{"formula": "PtPdNi2", "sg": "Cm", "case": "neutral Pd vacancy, 36-atom cell", "xc": "r2SCAN", "mean radial shift ⟨Δr⟩ of the defect's first neighbours (negative if inward) [angstrom]": -0.057, "maximum host-atom displacement [angstrom]": 0.088}
{"formula": "Sc5Si2Sb", "sg": "Fmmm", "case": "neutral Sb vacancy, 32-atom cell", "xc": "r2SCAN", "mean radial shift ⟨Δr⟩ of the defect's first neighbours (negative if inward) [angstrom]": -0.002, "maximum host-atom displacement [angstrom]": 0.031}